Simulation summary

According to r2SCAN+rVV10 with HSE06 band edges, a Sb2Te3/BiOBr heterobilayer (remark: this method failed a lab check: barrier for holes) has a hole barrier from the lower sheet into the upper of -2.76 eV. According to r2SCAN+rVV10 with HSE06 band edges, a SbI3/TiNBr heterobilayer (remark: this method failed a lab check: barrier for holes) has a hole barrier from the lower sheet into the upper of -0.494 eV. At the r2SCAN+rVV10 with HSE06 band edges level, a HfSSe/HfSe2 heterobilayer (remark: this method failed a lab check: barrier for holes) shows a hole barrier from the lower sheet into the upper of 0.321 eV. According to r2SCAN+rVV10 with HSE06 band edges, a SnSe2/PtSeS heterobilayer (remark: this method failed a lab check: barrier for holes) has a hole barrier from the lower sheet into the upper of -0.134 eV. At the r2SCAN+rVV10 with HSE06 band edges level, ZrSeS on MoSeTe (remark: unreliable, as it has next to no gap; this method failed a lab check: barrier for holes) shows a hole barrier from the lower sheet into the upper of 1.11 eV. At the r2SCAN+rVV10 with HSE06 band edges level, an InOCl/SnSe2 heterobilayer (remark: this method failed a lab check: barrier for holes) shows a hole barrier from the lower sheet into the upper of 2.21 eV. According to r2SCAN+rVV10 with HSE06 band edges, MoTeS on WSTe (remark: unreliable, as it has next to no gap; this method failed a lab check: barrier for holes) has a hole barrier from the lower sheet into the upper of 1.15 eV. At the r2SCAN+rVV10 with HSE06 band edges level, a MoSTe/antimonene heterobilayer (remark: this method failed a lab check: barrier for holes) shows a hole barrier from the lower sheet into the upper of -0.0467 eV.